Computed values

We ran r²SCAN on a Fe2Co2Ni(11-20) slab in R3m (3.7 Å film) and found that its surface energy is 2.4 J/m^2.
When a neutral Y-on-Sc antisite in YScAlInN4 in P2/m (32-atom cell, from the pure elements) is calculated with vdW-DF3-opt2, the formation energy is 0.8 eV.
We ran MACE-MPA-0 (machine-learned potential) on Cu4In2SnSb in Pm and found that its formation energy per atom is 0.0 eV/atom.
We ran vdW-DF3-opt2 on W3Se4STe in P1 (remark: doubtful: it includes the strain energy of another functional's geometry) and found that its E_mix (ref. W3S5Te and W3Se5Te, both Cm) is 1.997 meV per atom.
When AuSn4Sb3 in Pmn2_1 is calculated with r²SCAN, the lattice parameter a is 9.225 Å, the b-axis length is 7.993 Å, the unit-cell parameter c is 7.598 Å, the mass density is 6.148 g/cm3, the nearest-neighbor distance averaged over all atoms is 2.732 Å and the shortest interatomic distance is 2.634 Å.
We ran GGA-PBEsol on Ba2MgAg3Sn4 in P-4m2 and found that its electronic DOS in a window of about ±0.4 eV centered on the Fermi energy is 0.417 states/eV per atom.
When AgCoF4 in Cmmm is calculated with HSE (remark: not the ground state; doubtful), the directionally averaged hole effective mass (harmonic mean) is 2.175 m0.
When the P(Se) defect (3-fold site) in PbCdSe2 in R3m (1 in 14) is calculated with HSE, the calculated widest gap in the density of states around EF is 0.523 eV, the calculated gap between the highest occupied and lowest unoccupied levels is 0.400 eV, the total spin moment ms of the cell is 1 μB and the highest spin magnetic moment among all atomic sites is 0.466 μB.
We ran GGA-PBEsol on ordered YTe0.5S0.5 in R3m (remark: doubtful: the average over energy may be far from the value at the Fermi level itself, and can even change the other way) and found that its electronic DOS in a window of about ±0.4 eV centered on the Fermi energy is 0.283 states/eV per atom.
When the Ag(Au) defect (next to 12 Pd) in Pd8Au3 in C2/m (1 in 9) is calculated with GAM (remark: doubtful: it includes the strain energy of another functional's geometry), the substitution energy E_sub is 0.1 eV.
When the V(As)^{×} defect in ordered MnP0.5As0.5 in Pmn2_1 (32-atom cell) is calculated with r²SCAN, the electronic DOS in a window of about ±0.4 eV centered on the Fermi energy is 0.519 states/eV per atom, the spin polarization ratio near the Fermi energy is -27.37 %, the total spin moment ms of the cell is 32.44 μB and the highest spin magnetic moment among all atomic sites is 3.008 μB.
When Zr3PtNi2Zn3 in P-62m is calculated with HISS, the calculated electronic band gap is 0.0 eV.